We ran LDA on the (001) surface of Ag8Sn (I4/mmm) (4.1 Å film) (remark: doubtful) and found that its work function Φ is 4.67 eV.
We ran PBEsol on a (001)-oriented surface of Fe2 Y5 (C2/c, monoclinic) (thickness t = 10.3 Å) and found that its DOS near EF (about ±0.2 eV) is 1.013 states/eV per atom.
We ran PET-OMAD-S (machine-learned potential) on Al3 Ga2 In1 P6 (C2, monoclinic) and found that its cell volume per atom is 21.1 Å^3/atom.
We ran PET-OMat-S (machine-learned potential) on CoPt2Pd (R-3m) and found that its cell volume per atom is 14.5 Å^3/atom.